{"compound": "gaseous WSCl3⁻", "system": "triplet, anion of: trichlorosulfidotungsten", "method": "ωB97X-D3(BJ)", "widest Cl–W–S angle [deg]": 116}
{"compound": "gaseous WCl5(SH)⁻", "system": "doublet, anion of: pentachloro(sulfanyl)tungsten", "method": "ωB97X-D3(BJ)", "widest Cl–W–S angle [deg]": 178}